{"compound": "ZnMg₃O₄(112̄0) slab", "space_group": "R3̄m", "system": "4.5 Å film", "method": "SevenNet-0 (machine-learned potential)", "surface energy per unit area [J m⁻²]": 2.13}
{"compound": "GaInS₃(001) slab", "space_group": "C2/m", "system": "21.0 Å film", "method": "DFT-LDA", "remark": "doubtful: it includes the strain energy of another functional's geometry", "surface energy per unit area [J m⁻²]": 0.87}
{"compound": "stannic oxide(0001) slab", "space_group": "P3₂21", "system": "8.3 Å film", "method": "GGA-PBE", "remark": "doubtful: it includes the strain energy of another functional's geometry", "surface energy per unit area [J m⁻²]": 0.59}
{"compound": "PbSnSTe", "space_group": "Pmmn", "system": "(100) surface, 8.7 Å film", "method": "GGA-PBE", "surface energy per unit area [J m⁻²]": 0.18}